Simulation summary

Calculations on orthorhombic Ca4Co8Ga11Ge (Imm2, #44) with HSE06 hybrid DFT yield an average DOS within approximately ±0.4 eV of the Fermi level of 0.383 states/eV per atom.
With TPSS, we obtain for monoclinic SnGe (Cm, #8) an average DOS within approximately ±0.4 eV of the Fermi level of 0.109 states/eV per atom.
With DFT-LDA, we obtain for iron at the platinum position in tetragonal PtAuCuIn (I-4m2, #119) (1 in 8) an average DOS within approximately ±0.4 eV of the Fermi level of 0.376 states/eV per atom, a spin polarisation of the electronic states near the Fermi level of -14.17 % and a largest local magnetic moment (spin contribution) of 2.533 μ_B.
With r2SCAN meta-GGA, we obtain for manganese at the tungsten position in hexagonal WAl5 (P6_322, #182) (1 in 6) an average DOS within approximately ±0.4 eV of the Fermi level of 0.207 states/eV per atom.
With DFT (PBEsol), we obtain for L10 manganese aluminum an average DOS within approximately ±0.4 eV of the Fermi level of 0.599 states/eV per atom, a spin polarisation of the electronic states near the Fermi level of -40.92 % and a largest local magnetic moment (spin contribution) of 2.253 μ_B. Measurements on MnAl (τ, P4/mmm) find an ordered moment of 1.94 μB (for Mn).
Calculations on cubic YbNi2Sn (Pm-3m, #221) with HSE06 hybrid DFT yield an average DOS within approximately ±0.4 eV of the Fermi level of 0.533 states/eV per atom.
With vdW-DF3-opt2, we obtain for rhenium at the aluminum position in cubic V3Al (Pm-3n, #223) (25% Re) an average DOS within approximately ±0.4 eV of the Fermi level of 1.180 states/eV per atom.
With DFT (PBEsol), we obtain for a neutral Ag-on-Sn antisite (site 1 of 2) in Ag12GaSn3 (P4/mmm) (32-atom cell) an average DOS within approximately ±0.4 eV of the Fermi level of 0.304 states/eV per atom.
With HSE06 hybrid DFT, we obtain for a neutral cobalt-site vacancy in rhombohedral CoPdSi4 (R-3m, #166) (24-atom cell) an average DOS within approximately ±0.4 eV of the Fermi level of 0.170 states/eV per atom.
Calculations on a neutral nitrogen-site vacancy (site 2 of 2) in trigonal Hf8Ga2C3N3 (P-3m1, #164) (48-atom cell) with HSE06 hybrid DFT yield an average DOS within approximately ±0.4 eV of the Fermi level of 0.237 states/eV per atom.
Calculations on antimony at the tantalum position in cubic Ba2TaRuO6 (Fm-3m, #225) (1 in 4) with r2SCAN meta-GGA yield an average DOS within approximately ±0.4 eV of the Fermi level of 0.258 states/eV per atom, a spin polarisation of the electronic states near the Fermi level of -77.02 %, a total spin moment ms of the cell of 4.021 μ_B and a largest local magnetic moment (spin contribution) of 0.735 μ_B.
Calculations on a neutral Lu vacancy (20-fold site) in LuFe4B (P6/mmm) (36-atom cell) with v2-sregTM yield an average DOS within approximately ±0.4 eV of the Fermi level of 0.708 states/eV per atom, a spin polarisation of the electronic states near the Fermi level of -30.38 %, a total spin moment ms of the cell of 48.02 μ_B and a largest local magnetic moment (spin contribution) of 2.582 μ_B.
Calculations on orthorhombic HfZr2PtAu2Al3 (Amm2, #38) with HSE06 hybrid DFT yield an average DOS within approximately ±0.4 eV of the Fermi level of 0.287 states/eV per atom.
Calculations on silicon at the gallium position (site 2 of 3) in orthorhombic La2CuGa4Al3 (C222, #21) (1 in 12) with HSE06 hybrid DFT yield an average DOS within approximately ±0.4 eV of the Fermi level of 0.251 states/eV per atom.
With SCAN+rVV10, we obtain for orthorhombic Pd2P (Cmc2_1, #36) an average DOS within approximately ±0.4 eV of the Fermi level of 0.333 states/eV per atom.
With DFT-LDA, we obtain for tetragonal MnPd14Ga (P4/mmm, #123) an average DOS within approximately ±0.4 eV of the Fermi level of 1.255 states/eV per atom, a spin polarisation of the electronic states near the Fermi level of 4.67 % and a largest local magnetic moment (spin contribution) of 3.721 μ_B.
Calculations on orthorhombic Y2Rh2Zn (Immm, #71) with TASK yield an average DOS within approximately ±0.4 eV of the Fermi level of 0.439 states/eV per atom.
Calculations on silicon at the indium position in hexagonal Mg4In3 (P6_3/m, #176) (8.33% Si) with HSE06 hybrid DFT yield an average DOS within approximately ±0.4 eV of the Fermi level of 0.355 states/eV per atom.
Calculations on nickel at the aluminum position in L21 TaCo2Al (1 in 8) with r2SCAN+rVV10 (remark: doubtful) yield an average DOS within approximately ±0.4 eV of the Fermi level of 0.352 states/eV per atom, a spin polarisation of the electronic states near the Fermi level of 67.70 %, a total spin moment ms of the cell of 13 μ_B and a largest local magnetic moment (spin contribution) of 1.068 μ_B.
Calculations on cubic Mg2Pt6B (Fm-3m, #225) with r2SCAN+D3(BJ)-ATM yield an average DOS within approximately ±0.4 eV of the Fermi level of 0.460 states/eV per atom.
Calculations on Heusler HfCu2Al with AM05 yield an average DOS within approximately ±0.4 eV of the Fermi level of 0.302 states/eV per atom.
With HSE03, we obtain for hexagonal dinickel germanide (Ni2Ge) (P6_3/mmc, #194) an average DOS within approximately ±0.4 eV of the Fermi level of 0.424 states/eV per atom.
Calculations on a neutral vanadium-site vacancy in tetragonal VGeO4 (I-4, #82) (30-atom cell) with DFT (PBEsol) yield an average DOS within approximately ±0.4 eV of the Fermi level of 0.047 states/eV per atom, a total spin moment ms of the cell of 0.000 μ_B and a largest local magnetic moment (spin contribution) of 0.000 μ_B.
Calculations on neutral antisite titanium on the ruthenium sublattice in rhombohedral Ti2VRuO6 (R3, #146) (40-atom cell) with r2SCAN meta-GGA yield an average DOS within approximately ±0.4 eV of the Fermi level of 0.427 states/eV per atom, a spin polarisation of the electronic states near the Fermi level of 37.84 %, a total spin moment ms of the cell of 11.92 μ_B and a largest local magnetic moment (spin contribution) of 1.993 μ_B.